* SrSiO3 [Pna21, no. 33]: r²SCAN average net Bader charge per Sr atom 1.67 e, average net Bader charge per Si atom 3.31 e, average net Bader charge per O atom -1.66 e
* C5H4OS3 [P21/c]: r2SCAN+rVV10 oxygen electric field gradient (V_zz) -11.9 ×10²¹ V/m², EFG asymmetry parameter η at the O site 0.31, absolute value of the nuclear quadrupole coupling constant of oxygen 7.39 MHz, highest nuclear quadrupole resonance frequency of oxygen 2.18 MHz